Computed values

Formula & Symmetry & System & Functional & Remark & Result \\
\hline
Li2In4AlAs3Se4 & Cmc2_1 & - & r²SCAN+rVV10 & - & computed minimum direct band gap 0.74 eV \\
FeCoPt intermetallic & Imma & - & r2SCAN & - & theoretical density 13.48 g/cm3; E_hull (compound itself excluded from the hull) 96 meV per atom; atomization energy per atom 5.20 eV per atom; Fermi-level density of states 0.58 per eV per atom \\
chalcopyrite BeSiN2 & - & temperature: 300 & r2SCAN & - & lattice contribution to the c-axis thermal conductivity at 300 K from Boltzmann transport theory at the r2SCAN level 204.78 W m⁻¹ K⁻¹ \\
gallium silicide GaSi2 & R-3m & - & r2SCAN & - & bulk modulus K 73 GPa \\
Ca2BiSbO6 & P2_1/c & temperature: 600, bands: hse06, doping: 21 & Boltzmann transport at a constant relaxation time (r²SCAN's bands fitted to HSE06's, with spin-orbit coupling) & - & p-type Seebeck coefficient S (CRTA, p = 10²¹ cm⁻³, T = 600 K) 120 uV/K; conductivity mass for p-type doping of 10²¹ cm⁻³ at 600 K 1.84 mₑ; complexity factor Nv*K* for p-type doping of 10²¹ carriers/cm³ at 600 K 1.4; p-type PF_max (600 K, τ = 10 fs) 24.7 μW/(cm K²); maximum p-type power factor along the best axis at 600 K (τ = 10 fs) 44.3 μW/(cm K²); peak σS² along the most favourable axis relative to σS² along the least favourable axis at equal p-type doping (600 K) 6.2 \\
HfNiPtBe3 intermetallic & P2_13 & - & PBEsol & - & net spin moment 0.0 Bohr magnetons per atom \\
copper chromium sulfide CuCrS2 & P6_3mc & - & HSE06, on the structure from r²SCAN+rVV10, of the electrons alone, at long wavelengths & - & n 3.136; birefringence 0.176 \\
zirconium nitride Zr6N5 & P4/mmm & (1 0 0) surface & r2SCAN & - & surface energy per unit area 1.6 J/m² \\
Co7Ni8Ga intermetallic & I4/mmm & (1 1 1) surface & r2SCAN & - & surface energy per unit area 2.1 J/m² \\
NaCoGe2O6 & P-31m & temperature: 300 & Boltzmann equation in the hybrid HSE06 & - & direction-averaged lattice thermal conductivity κ_lat at 300 K from the HSE06 phonon BTE 13.71 W m⁻¹ K⁻¹; HSE06 Boltzmann-transport lattice thermal conductivity κl along the poorest-conducting direction at 300 K 1.59 W m⁻¹ K⁻¹; κL,max/κL,min at 300 K (HSE06, BTE) 12.44; mean relative phonon linewidth at 300 K (BTE, HSE06) 1.41 %; proportion of lattice thermal conductivity due to interband phonon tunnelling at 300 K (Boltzmann transport, HSE06) 4.26 % \\
Na4Eu(CN2)3 & Im-3m & (411) surface & r2SCAN & may be polar & surface energy per unit area 0.7 J/m² \\
lithium strontium yttrium oxide LiSr6Y2O9 & P-31m & (2-1-11) surface & r2SCAN & - & surface energy per unit area 0.6 J/m² \\
NaNbO2 & P63/mmc & (0001) surface & r2SCAN & may be polar & surface energy per unit area 1.9 J/m² \\
FeGeS & Pmn2_1 & - & r2SCAN & - & computed band gap 0.5 eV \\
MgAs2Te4 & R-3m & - & HSE06 & - & computed band gap 1.0 eV \\
AlNOF4 & P2_1 & - & r²SCAN+rVV10 & - & net spin moment 0.0 Bohr magnetons per atom \\